Cd2SeTe (P3m1), (11-20) surface, 4.5 Å film by PBE0@PBE -> E_vac − E_CBM 3.03 eV
(001) monoclinic HfO2 surface, 7.9 Å film by HSE06@PBE -> E_vac − E_CBM 2.33 eV [observed: HfO2 (phase not stated): electron affinity = 2.7 eV]
(010) GaNbO4 surface (Cmmm), 13.4 Å film by HSE06@PBE -> E_vac − E_CBM 4.58 eV
Br3F3Sc2, Se_Br in a sheet, 1 in 12 by DFT (PBE) (remark: doubtful) -> E_vac − E_CBM 5.19 eV
Zn3Pb2SiCl18, sheet by rSCAN -> E_vac − E_CBM 6.29 eV
BiSSbTe2 (R3m), two-dimensional crystal, 1 layer by PBE+D3(BJ) (remark: doubtful) -> E_vac − E_CBM 3.95 eV
In2GaAl2P5 (Cm), (010) surface, 8.0 Å film by DFT (PBE) -> E_vac − E_CBM 4.06 eV
BiSbI6 (R3), sheet, 1 layer by hybrid DFT (HSE06) -> E_vac − E_CBM 3.77 eV